1. post-reaction complex of the ligand exchange MoOCl4 + In(CH3)3 → MoO(CH3)Cl3 + In(CH3)2Cl in the gas phase, 2S+1 = 1: r²SCAN-D4//ωB97X-D3(BJ) (remark: not checked against measurements) enthalpy at 298 K with respect to the infinitely separated reactants -134.7 kJ/mol
2. prereaction complex for gas-phase formation of AlBrCl2 and HCl from AlCl3 and HBr by protonolysis, 2S+1 = 1: PW6B95-D3(BJ)//ωB97X-D3(BJ) (remark: not checked against measurements) enthalpy at 298 K with respect to the infinitely separated reactants -34.9 kJ/mol